{"formula": "Zr2Zn2Bi2Ba3Na2O7", "sg": "No. 139", "xc": "r²SCAN", "net magnetic moment μ [μB per atom]": 0.00}
{"formula": "Co3MnNbTe4", "sg": "Cm", "xc": "r²SCAN", "net magnetic moment μ [μB per atom]": 0.00}
{"formula": "Cd8Ag6Pt3Ba2", "sg": "No. 166", "xc": "r2SCAN-L", "net magnetic moment μ [μB per atom]": 0.00}
{"formula": "ZnGa3TiN5", "sg": "P1", "xc": "r2SCANh", "net magnetic moment μ [μB per atom]": 0.00}
{"formula": "CdMgYKSeS3", "sg": "No. 160", "xc": "r2SCAN+rVV10", "net magnetic moment μ [μB per atom]": 0.00}
{"formula": "Al28SiC20", "sg": "R-3", "xc": "SCAN", "net magnetic moment μ [μB per atom]": 0.00}
{"formula": "HgSiSe3", "sg": "No. 62", "xc": "r²SCAN", "net magnetic moment μ [μB per atom]": 0.00}
{"formula": "RuDySi", "sg": "No. 62", "xc": "r²SCAN", "remark": "4f moments left out", "net magnetic moment μ [μB per atom]": 0.00}
{"formula": "Al16Ga8In7AgO48", "sg": "No. 3", "xc": "HSE06", "net magnetic moment μ [μB per atom]": 0.00}
{"formula": "ScBaSi3", "sg": "No. 191", "xc": "r2SCAN+rVV10", "net magnetic moment μ [μB per atom]": 0.00}
{"formula": "Mo7Ti2KS18", "sg": "No. 187", "xc": "r²SCAN", "remark": "the magnetic order is undecided", "net magnetic moment μ [μB per atom]": 0.03}
{"formula": "Sr2MnGe3P6O24", "sg": "No. 1", "xc": "r2SCANh", "remark": "the magnetic order is undecided", "net magnetic moment μ [μB per atom]": 0.14}